First-principles data

PET-OMat-S (machine-learned potential) run on BaSrCoGe (Pm), 1 + 1 superlattice finished: E_form = -0.22 eV per atom
HISS run on PbSnSe2, freestanding sheet finished: calculated band-gap energy = 1.25 eV
AM05 run on MgCdTeSe (Cm), 2 + 2 superlattice (remark: doubtful: it includes the strain energy of another functional's geometry) finished: E_form = -0.68 eV per atom
DFT-HSE06 run on ordered Sr0.5Ca0.5GeN (#11), superlattice period 2 + 2 finished: bulk modulus B = 78 GPa